First-principles data

AgPt (No. 187) by DFT-r2SCAN => formation energy per atom -0.1 eV/atom
AlCdIrTi (No. 216) by GW (G0W0@r2SCAN) => theoretical minimum direct energy gap 1.188 eV
ordered Mg₀.₅Zn₀.₅Lu (No. 225) by DFT-r2SCAN => resistivity ρ at 300 K 37 μΩ·cm
WCoIrRh (I-4m2) by DFT-r2SCAN => formation energy per atom -0.2 eV/atom